DFT results

- ordered SiSe1.5S0.5 in Cm: HSE06 calculated smallest direct gap 3.15 eV
- Ba2Sr2Cu2MgScO5TeSeF in P4/nmm: HSE06+D3 calculated smallest direct gap 2.47 eV, ρ 5.98 g/cm³